{"compound": "Zn8S6TeSe", "space_group": "Pm", "method": "N12", "strong-absorption edge at α = 10 × 10⁴ cm⁻¹ [eV]": 3.414, "reflectance R at λ = 589 nm [%]": 21.19, "real refractive index (589 nm)": 2.705, "k (589 nm)": 0.045, "real refractive index (193 nm)": 2.182, "k (193 nm)": 2.446}
{"compound": "CuAgZnZrSe₄", "space_group": "#5", "method": "SG4", "strong-absorption edge at α = 10 × 10⁴ cm⁻¹ [eV]": 1.818, "reflectance R at λ = 589 nm [%]": 40.65, "real refractive index (589 nm)": 4.107, "k (589 nm)": 1.264, "real refractive index (193 nm)": 1.929, "k (193 nm)": 1.490}
{"compound": "CuAlBr₄", "space_group": "#5", "method": "GW (G0W0 from HSE06)", "strong-absorption edge at α = 10 × 10⁴ cm⁻¹ [eV]": 6.018, "reflectance R at λ = 589 nm [%]": 9.012, "real refractive index (589 nm)": 1.858, "k (589 nm)": 0.000, "real refractive index (193 nm)": 2.271, "k (193 nm)": 0.251}
{"compound": "SrLu2F8", "space_group": "C2/m", "method": "DFT (PBEsol)", "strong-absorption edge at α = 10 × 10⁴ cm⁻¹ [eV]": 7.843, "reflectance R at λ = 589 nm [%]": 6.019, "real refractive index (589 nm)": 1.650, "k (589 nm)": 0.000, "real refractive index (193 nm)": 1.850, "k (193 nm)": 0.000}
{"compound": "InTaO₄", "space_group": "#12", "method": "DFT (PBEsol)", "strong-absorption edge at α = 10 × 10⁴ cm⁻¹ [eV]": 4.398, "reflectance R at λ = 589 nm [%]": 13.95, "real refractive index (589 nm)": 2.192, "k (589 nm)": 0.000, "real refractive index (193 nm)": 2.077}
{"compound": "YInCu2Sn2S6", "space_group": "C2", "method": "SOGGA11", "strong-absorption edge at α = 10 × 10⁴ cm⁻¹ [eV]": 1.667, "reflectance R at λ = 589 nm [%]": 36.06, "real refractive index (589 nm)": 3.762, "k (589 nm)": 0.926, "real refractive index (193 nm)": 1.691, "k (193 nm)": 1.993}
{"compound": "CsHg₂TlTe₄", "space_group": "#23", "method": "PBEsol+D3(BJ)", "remark": "doubtful: it relaxed to a cell whose proportions differ from the given one's by over 8%", "strong-absorption edge at α = 10 × 10⁴ cm⁻¹ [eV]": 1.418, "reflectance R at λ = 589 nm [%]": 40.87, "real refractive index (589 nm)": 4.071, "k (589 nm)": 1.350, "real refractive index (193 nm)": 1.305, "k (193 nm)": 1.825}
{"compound": "Pb₂MoO₅", "space_group": "#107", "lab value": "Pb2MoO5 (C2/m): refractive index = 2.18 (single crystal, at 633 nm)", "method": "BEEF-vdW", "strong-absorption edge at α = 10 × 10⁴ cm⁻¹ [eV]": 2.437, "reflectance R at λ = 589 nm [%]": 22.00, "real refractive index (589 nm)": 2.767, "k (589 nm)": 0.000, "real refractive index (193 nm)": 2.462, "k (193 nm)": 1.409}
{"compound": "ZrTeSe4", "space_group": "P2/m", "method": "r2SCAN+D3(BJ)", "strong-absorption edge at α = 10 × 10⁴ cm⁻¹ [eV]": 1.385, "reflectance R at λ = 589 nm [%]": 44.80, "real refractive index (589 nm)": 3.474, "k (193 nm)": 1.626}
{"compound": "CdAl₄As₄S", "space_group": "#8", "method": "MS0", "strong-absorption edge at α = 10 × 10⁴ cm⁻¹ [eV]": 3.360, "reflectance R at λ = 589 nm [%]": 24.97, "real refractive index (589 nm)": 2.998, "k (589 nm)": 0.002, "real refractive index (193 nm)": 1.715, "k (193 nm)": 2.532}
{"compound": "Zn2SnS4", "space_group": "P-42m", "method": "revTPSS", "strong-absorption edge at α = 10 × 10⁴ cm⁻¹ [eV]": 2.667, "reflectance R at λ = 589 nm [%]": 23.68, "real refractive index (589 nm)": 2.885, "k (589 nm)": 0.167, "real refractive index (193 nm)": 2.388, "k (193 nm)": 1.903}
{"compound": "Li3BiO4", "space_group": "Fmmm", "method": "DFT (r2SCAN)", "strong-absorption edge at α = 10 × 10⁴ cm⁻¹ [eV]": 2.429, "reflectance R at λ = 589 nm [%]": 19.36, "real refractive index (589 nm)": 2.521, "k (589 nm)": 0.327, "real refractive index (193 nm)": 1.904, "k (193 nm)": 0.849}